First-principles data

ordered Ge₀.₅Si₀.₅C [R3m], +1% biaxial strain in the (11-20) plane; PBE0@PBE; calculated lowest direct bandgap 4.226 eV
Ba₃HfZr₂O₉ [Cmmm], +3% biaxial strain in the (001) plane, other dimensions held; HSE06@PBE; calculated band gap E_g 4.90 eV
YGa₃N₄ [Cmmm]; r2SCAN+rVV10 (remark: doubtful); DOS within ~0.2 eV of E_F 0.023 states/eV per atom
3R-CuInO₂, +2% biaxial strain in the (0001) plane; PET-OMat-S+D3(BJ) (machine-learned potential); strain-induced change in total energy 6.167 meV per atom; avg. in-plane stress (+ = tension) 3.435 GPa
Sb2TiAlO6 [Pmm2], at 7.5 GPa; WC; net spin moment 0.05 μ_B/atom
Pt4SSe4Te3 [P3m1], +1.5% biaxial strain in the (0001) plane; PBE+D3(BJ); out-of-plane strain normal to (0001) -1.831 %
AgNiGe₂O₆ [C2/c]; PBE+U; enthalpy of formation -1.57 eV per atom
HfS [Fm-3m]; PBEsol (remark: doubtful: it includes the strain energy of another functional's geometry); total energy with respect to the P6̄m2 structure 395.1 meV per atom
InMn₂AlSn₂ [P4mm], no spin; PBE; volume 18.7 Å^3/atom
CsAsTe₂ [P4/mbm]; r²SCAN; DOS within ~0.2 eV of E_F 0.655 states/eV per atom
Li₃Co₄SnO₈ [C2/m]; PBE+U; net spin moment 0.31 μ_B/atom
ordered AlP₀.₅As₀.₅ [Pmn2₁]; PBE+D3(BJ); lowest zone-center optical phonon frequency (negative if imaginary) 88.74 cm^-1
Mn₂Cu₃Ni₃ [P4̄m2]; PBE; volume 11.9 Å^3/atom
beta-GaAlO₃, -1% biaxial strain in the (001) plane; PET-OMat-S (machine-learned potential); volume 10.3 Å^3/atom
NaAuRe₂O₈ [I4̄], at 3 GPa; PBE; calculated lowest direct bandgap 1.190 eV
D03 Fe3Ga [Fm-3m]; PBE; enthalpy of formation -0.10 eV per atom